DFT results

Formula & Symmetry & Functional & Remark & Net magnetic moment [μB per atom] \\
\hline
Na2PdTe2 & Cmc21 & r2SCAN & - & 0.00 \\
OsP3 & P21/c & r2SCAN & - & 0.00 \\
CaPtGe2 & Cmcm & r2SCAN+rVV10 & - & 0.00 \\
RhPdAl2 & P4/mmm & r2SCAN & - & 0.00 \\
YNi2B2 & I4/mmm & PBE & - & 0.00 \\
Zn2GeSe4 & I-4 & r2SCAN & - & 0.00 \\
Li2PdBr6 & P-31m & rev-vdW-DF2 & - & 0.00 \\
KWO3 & Pm-3m & r2SCAN & - & 0.00 \\
Mn2ZnAs2 & Cm & r2SCAN & - & 0.00 \\
BaTh2Se6 & Immm & r2SCAN+rVV10 & - & 0.00 \\
Li2TiGeO5 & P1 & r2SCAN+rVV10 & - & 0.00 \\
Mo4TcSiB2 & I4/mcm & r2SCAN & - & 0.00 \\
Pd2AgBi & Fm-3m & r2SCAN & - & 0.00 \\
Hf3InB & Pm-3m & PBEsol & - & 0.00 \\
NaPb2SbTe4 & C2/m & r2SCAN & - & 0.00 \\
AcBiBr & Cmcm & vdW-DF3-opt2 & - & 0.00 \\
K2PtAt6 & Fm-3m & r2SCAN+rVV10 & - & 0.00 \\
BeHCl & P212121 & r2SCAN & - & 0.00 \\
Cs4MoRe2O12 & I-42d & r2SCAN & - & 0.00 \\
Y2MoO6 & I41/acd & HSE06 & - & 0.00 \\
Ca2(CO3)F2 & Pbcn & r2SCAN & - & 0.00 \\
SrAs3 & C2/m & r2SCAN+rVV10 & - & 0.00 \\
BaHg2Pb2 & I4/mmm & r2SCAN & - & 0.00 \\
Na2YbHgAs2 & Pmc21 & r2SCAN & - & 0.00 \\
U2ScB6C3 & P6/mmm & r2SCAN & - & 0.00 \\
CsZnH3 & Immm & r2SCAN+rVV10 & - & 0.00 \\
CuAl3As2Se2 & P-4m2 & r2SCAN & - & 0.00 \\
Th4(B12O20)(PO4)4 & P-1 & r2SCAN & - & 0.00 \\
Sb2O3 & P21/c & r2SCAN & - & 0.00 \\
Bi2Te3 & C2/m & r2SCAN+rVV10 & - & 0.00 \\
Ca4Ti3GeO12 & P21/c & r2SCAN & - & 0.00 \\
HoB2C2 & P4/mbm & r2SCAN & 4f moments left out & 0.00 \\